monoclinic ZrO2, substitutional osmium on the zirconium site, charge -1, spin 1/2, about C1 symmetry, nucleus: Os with 6 O at 2.01 to 2.21 Å, part of the defect and with the most spin by DD-PBE0 on HSE06 geometries => net spin on the atom (in its Voronoi cell) 0.814 electrons
hydroxylated (101) face of α-cristobalite SiO2 with 4.9 OH nm⁻² present as single silanols, band of the Ti-O stretch of O bonded to Hf and Ti (one mode per cell) at the reacting site after the step Hf-O-H* + Ti(OMe)4 → Hf-O-Ti(OMe)3* + MeOH (earlier: HfCl4 binds at O-H and loses Cl as HCl, then H2O replaces the grafted group's Cl with OH, releasing HCl (three times)), cell area 1.6 nm² by PBEsol (remark: such values missed their lab check in r2SCAN+rVV10; the product may have lower forms; less sure, as it couples to atoms that were held) => harmonic wavenumber 765 cm-1
Si(100)-(2×1), with one H on each dimer atom, surface Si atom (bonded to H and 2 Si; level with the adsorbate-free surface's top heavy atom) beside intact adsorbed OH, coverage 0.85 per nm² by PBEsol ΔSCF on r2SCAN+rVV10 geometries (remark: its lab check passed, but had no case like this; a bond of the surface opens) => core-level Si 2p3/2 binding energy (from the vacuum level of the adsorbate-free surface, calibrated to one measured line) 104.03 eV, core-level Si 2p3/2 binding-energy shift (relative to the substrate's own line) 0.04 eV
RuAl [Pm-3m], in tension along [210], other stresses relaxed by r²SCAN => stiffness of the softest long-wavelength acoustic wave (at 10% tensile strain) 65.6 GPa, stiffness of the softest long-wavelength acoustic wave (at 15% tensile strain) 44.4 GPa